{"compound": "PbSi4C2Ge3", "space_group": "#160", "method": "rev-vdW-DF2", "lattice constant a [Å]": 3.307, "lattice constant c [Å]": 55.60, "density [g/cm³]": 5.311, "mean distance to the nearest neighbour [Å]": 2.168, "shortest distance from Pb to its first shell of neighbours [Å]": 2.558, "longest distance from Pb to its first shell of neighbours [Å]": 2.558}
{"compound": "AlGa2N3", "space_group": "#9", "method": "SevenNet-l3i5 (machine-learned potential)", "energy of formation [eV per atom]": -0.82}